DFT results

freestanding (001)-oriented ZrO2 thin film 6 cation layers thick, cut from the ferroelectric orthorhombic Pca2_1 phase, polar axis c, at +1.5% biaxial strain, bare, faces named by its polarization as cut
functional: r²SCAN on r²SCAN+rVV10 geometries
remark: not checked against measurements; the film left that phase as it relaxed, and what it became depends on the search
excess energy per surface area (mean of both faces, relative to the equally strained crystal): 1.530 J/m²
energy relative to the bulk monoclinic (P21/c) phase without strain: 501.4 meV per cation
vacuum level at the polarization's positive face minus that at its negative face: -0.01 eV

cubic-derived (Fm-3m) HfO2 (111) film with 5 layers of metal ions and vacuum on both sides, with 2 H2O taken up on each face per 44 Å² cell
functional: r²SCAN on r²SCAN+rVV10 geometries
remark: not checked against measurements; the film left that phase as it relaxed, and what it became depends on the search
excess energy per surface area (mean of both faces, relative to the crystal and free H2O at 0 K): -0.114 J/m²
energy relative to the bulk monoclinic (P21/c) phase and free H2O at 0 K: 201.9 meV per cation